First-principles data

r²SCAN run on (100)-oriented intermetallic Sc2Zn2Sn surface (P4/mbm, No. 127), 10.2 Å film finished: mean distance to the nearest neighbour = 2.671 Å, distance between the film's outermost nuclei = 8.946 Å, shortest distance between two atoms = 2.424 Å
r²SCAN run on (0001)-oriented intermetallic Ir2CoAl4 surface (R-3m, No. 166), 19.9 Å film finished: mean distance to the nearest neighbour = 2.490 Å, distance between the film's outermost nuclei = 18.13 Å, shortest distance between two atoms = 2.473 Å
r²SCAN run on (110)-oriented intermetallic TiNbWAl surface (P4mm, No. 99), 6.9 Å film finished: mean distance to the nearest neighbour = 2.715 Å, distance between the film's outermost nuclei = 4.800 Å, shortest distance between two atoms = 2.662 Å
GGA-PBEsol run on potassium gold phosphide K5AuP2 (R-3m, No. 166), (11-20) surface, 8.3 Å film finished: mean distance to the nearest neighbour = 2.896 Å, distance between the film's outermost nuclei = 6.360 Å, shortest distance between two atoms = 2.369 Å
r²SCAN run on inverse Heusler Fe2CoSi (F-43m), (110) surface, 7.8 Å film finished: mean distance to the nearest neighbour = 2.384 Å, distance between the film's outermost nuclei = 6.191 Å, shortest distance between two atoms = 2.370 Å
GGA-PBEsol run on (010)-oriented SnGeTe3 surface (Ima2, No. 46), 6.3 Å film finished: mean distance to the nearest neighbour = 2.798 Å, distance between the film's outermost nuclei = 4.172 Å, shortest distance between two atoms = 2.723 Å
r²SCAN run on (010)-oriented intermetallic Zr3Zn4In2 surface (C2/m, No. 12), 6.6 Å film finished: mean distance to the nearest neighbour = 2.721 Å, distance between the film's outermost nuclei = 4.971 Å, shortest distance between two atoms = 2.496 Å
r²SCAN run on silver tin selenide AgSn2Se3 (Immm, No. 71), (010) surface, 11.4 Å film finished: mean distance to the nearest neighbour = 2.694 Å, distance between the film's outermost nuclei = 8.734 Å, shortest distance between two atoms = 2.603 Å